{"formula": "Rb2AuCuSe2", "sg": "No. 12", "case": "-2% strain applied along the [001] axis", "xc": "DFT (LDA)", "strain energy E_s [meV/atom]": 2.360, "longitudinal stress in uniaxial tension (+) or compression (−) [GPa]": -1.247}
{"formula": "zinc-blende InP", "sg": "No. 216", "case": "+0.8% strain applied along the [110] axis", "xc": "PET-MAD-S 1.6 (machine-learned potential)", "strain energy E_s [meV/atom]": 0.290, "longitudinal stress in uniaxial tension (+) or compression (−) [GPa]": 0.550}
{"formula": "Mg2Cd3S3Se2", "sg": "No. 160", "case": "(0001) in-plane biaxial strain of +3%, no out-of-plane cell relaxation", "xc": "PET-MAD-S 1.6+D3(BJ) (machine-learned potential)", "strain energy E_s [meV/atom]": 17.24, "mean in-plane stress σ_∥ (positive = tensile) [GPa]": 3.437}
{"formula": "SbNTe", "sg": "No. 14", "case": "+1% equibiaxial strain in (001)", "xc": "PET-OMat-S+D3(BJ) (machine-learned potential)", "remark": "doubtful: it relaxed to a cell whose proportions differ from the given one's by over 8%", "strain energy E_s [meV/atom]": 1.071, "mean in-plane stress σ_∥ (positive = tensile) [GPa]": 0.032}
{"formula": "Cd4S3Te", "sg": "Cm", "case": "-0.5% uniaxial strain along [100]", "xc": "N12", "strain energy E_s [meV/atom]": 0.166, "longitudinal stress in uniaxial tension (+) or compression (−) [GPa]": -0.249}
{"formula": "chalcopyrite AgInTe2", "case": "+2.25% [110] uniaxial strain, lateral dimensions fixed", "xc": "PBEsol+D3(BJ)", "strain energy E_s [meV/atom]": 3.565, "longitudinal stress in uniaxial tension (+) or compression (−) [GPa]": 1.584}
{"formula": "Cs2AgBiCl6 double perovskite", "sg": "Fm-3m", "case": "-1.6% biaxial strain in the (001) plane", "xc": "DFT (LDA)", "strain energy E_s [meV/atom]": 4.520, "mean in-plane stress σ_∥ (positive = tensile) [GPa]": -1.362}
{"formula": "ZrAuGa", "sg": "No. 216", "case": "+1.5% strain applied along the [001] axis", "xc": "r²SCAN+rVV10", "strain energy E_s [meV/atom]": 1.431, "longitudinal stress in uniaxial tension (+) or compression (−) [GPa]": 1.514}